Calculated properties

- Sc3TiFe2Si4 (Cm): r2SCAN formation energy -0.7 eV per atom
- Ba$_{2}$NBr (No. 164): r2SCAN+rVV10 formation energy -1.5 eV per atom
- Sc$_{2}$Ni$_{2}$AsP (No. 31): r2SCAN formation energy -1.2 eV per atom
- strontium hafnium zirconium oxide (Sr$_{2}$HfZrO$_{6}$) (No. 225): PBE formation energy -3.3 eV per atom
- strontium gallium arsenide (SrGa$_{2}$As$_{2}$) (No. 166): PBE formation energy -0.6 eV per atom
- CsPbBr3 (Cmcm): r2SCAN+rVV10 formation energy -1.5 eV per atom
- Fe4Co3Ni (R-3m): r2SCAN formation energy -0.1 eV per atom
- copper zinc technetium oxide (Cu$_{2}$ZnTcO$_{6}$) (No. 2): r2SCAN+rVV10 formation energy -1.2 eV per atom
- PbSeS$_{6}$ (No. 5): PBE formation energy -0.1 eV per atom
- cesium potassium iron oxide (CsK$_{2}$FeO$_{4}$) (No. 121): r2SCAN+U formation energy -1.5 eV per atom
- Ag$_{2}$RhO$_{2}$(AsO$_{4}$) (No. 2): r2SCAN formation energy -0.7 eV per atom
- titanium gold hydride (Ti$_{2}$AuH$_{2}$) (No. 139): r2SCAN formation energy -0.5 eV per atom
- niobium molybdenum nitride (Nb$_{3}$Mo$_{2}$N$_{6}$) (No. 187): PBE formation energy -0.7 eV per atom
- Mg$_{2}$SiS$_{4}$ (No. 121): r2SCAN formation energy -1.3 eV per atom
- sodium cerium telluride (NaCeTe$_{2}$) (No. 141): r2SCAN formation energy -1.6 eV per atom
- EuAuSb (P63/mmc): PBE formation energy -0.9 eV per atom
- magnesium tantalum hydride (Mg$_{2}$Ta$_{7}$H$_{11}$) (No. 5): r2SCAN formation energy -0.2 eV per atom
- tantalum vanadium boride (TaV$_{3}$B$_{8}$) (No. 191): r2SCAN formation energy -0.7 eV per atom
- mercury palladium telluride (HgPd$_{2}$Te$_{3}$) (No. 164): r2SCAN+rVV10 formation energy -0.3 eV per atom
- potassium radium chloride (KRaCl$_{3}$) (No. 63): r2SCAN+rVV10 formation energy -2.6 eV per atom
- barium yttrium oxide (Ba$_{3}$Y$_{4}$O$_{9}$) (No. 146): r2SCAN formation energy -3.5 eV per atom
- Li$_{3}$Lu$_{3}$Te$_{2}$O$_{12}$ (No. 1): HSE06 formation energy -2.3 eV per atom
- Th$_{2}$ZrPt$_{3}$Sn$_{3}$ intermetallic (No. 8): r2SCAN formation energy -1.1 eV per atom
- NaLiFeO3 (C2/c): r2SCAN+U formation energy -1.7 eV per atom